Simulation summary

compound, symmetry, case, functional, mean distance from N to 3 W neighbours (for the defect's N) [Å]
2H-WS2, P63/mmc, "N on S's site, 2H polytype, at the measured lattice, charge -1, C3v symmetry", RPBE, 2.036